DFT results

WAl3 in Pm-3m
functional: HISS+SOC
remark: doubtful: the k-mesh, or the interpolation on it, may be too coarse
density of electronic states g(E) within roughly 0.2 eV on either side of the Fermi level: 0.667 states/eV per atom
mean Fermi velocity ⟨vF⟩: 3.952 10⁵ m/s

tellurium(IV) oxide in Fdd2, no. 43, +3% biaxial strain in the (001) plane, other dimensions held
functional: HSE06+BSE
Eb^exc of the direct-exciton ground state: 0.507 eV
photon energy of the first optically allowed exciton resonance: 4.348 eV
BSE refractive index at 589 nm: 2.340
experiment: unstrained TeO2 (P41212): refractive index 2.26 (at 633 nm)

BaCrF6 in R-3m, -0.5% biaxial strain in the (0001) plane
functional: GGA-PBEsol
magnetic moment: 0.25 μB per atom

LaFBr₂ in P6₃/mmc, no. 194, on the lattice of LaFI2
functional: PET-MAD-S 1.6+D3(BJ) (machine-learned potential)
remark: without LO-TO splitting
highest phonon wavenumber at q = 0 (without LO–TO splitting): 274 1/cm

BeZn₃O₄ in I4̄2m, no. 121
functional: MS-PBEl
atomic volume: 10.6 Å³/atom

Ti₃Al₅ in Fmm2, no. 42
functional: GGA-PBEsol
remark: without LO-TO splitting
highest phonon wavenumber at q = 0 (without LO–TO splitting): 318 1/cm

LuOsSi₃ in I4mm, no. 107
functional: optPBE-vdW
density of electronic states g(E) within roughly 0.2 eV on either side of the Fermi level: 0.376 states/eV per atom

MgTi₂Pt₂ in Immm, no. 71
functional: AM05
magnetic moment: 0.14 μB per atom

Be₂CdHgTe₄ in I4̄, no. 82
functional: HSE06 hybrid DFT
computed bandgap energy: 2.01 eV

Zr₂SnS₅Te in P1, no. 1
functional: r²SCAN+D3(BJ)
formation energy from the elements: -1.27 eV per atom

ZnMoS₄ in P2/c, no. 13
functional: GGA-PBEsol
remark: without LO-TO splitting
highest phonon wavenumber at q = 0 (without LO–TO splitting): 438 1/cm

MgZrZn₆ in P4/mmm, no. 123
functional: GGA-PBEsol
lowest zone-centre optic mode frequency (negative when imaginary): 75.76 1/cm

TiMo3S6Te2 in P3m1
functional: r²SCAN+rVV10
density of electronic states g(E) within roughly 0.4 eV on either side of the Fermi level: 0.177 states/eV per atom

YSc₃In₄ in I4/mmm, no. 139
functional: GGA-PBEsol
remark: without LO-TO splitting
highest phonon wavenumber at q = 0 (without LO–TO splitting): 237 1/cm

MgAl₄ in I4/m, no. 87
functional: r2SCAN meta-GGA
ρλ along the c-axis: 6.238 10⁻¹⁶ Ω m²

CaScZnGa in F-43m
functional: MACE-MPA-0 (machine-learned potential)
lowest zone-centre optic mode frequency (negative when imaginary): 88.10 1/cm

FeCo₂AlC in P4/mmm, no. 123
functional: MACE-MPA-0 (machine-learned potential)
atomic volume: 10.4 Å³/atom

La₂AgAuIn₂Ga₄ in C2, no. 5, +1.6% biaxial strain in the (001) plane
functional: r2SCAN meta-GGA
remark: doubtful
energy relative to the unstrained structure: 5.201 meV/atom

Ca2PdInN in P4/mmm
functional: HSE06 hybrid DFT
formation energy from the elements: -0.44 eV per atom

HfIrAuSn in I4̄m2, no. 119
functional: PET-OMAD-S (machine-learned potential)
lowest zone-centre optic mode frequency (negative when imaginary): 59.13 1/cm

NaAlP₂S₆ in C2, no. 5
functional: r²SCAN+D3(BJ)
orientationally averaged effective hole mass (harmonic average): 1.360 mₑ
highest Γ-point phonon frequency of the simulation cell: 572.3 1/cm

zinc-blende gallium mononitride
functional: r²SCAN+D3(BJ)
computed bandgap energy: 2.18 eV
experiment: band gap 3.3 eV (zincblende, 0 K)

Cs₂Na₂HgSb₂ in R3̄m, no. 166
functional: DFT-LDA
remark: doubtful
orientationally averaged effective hole mass (harmonic average): 1.026 mₑ

Cs₂KAt₃ in P3̄m1, no. 164, on the lattice of Rb2KAt3
functional: r²SCAN+SOC
computed bandgap energy: 2.92 eV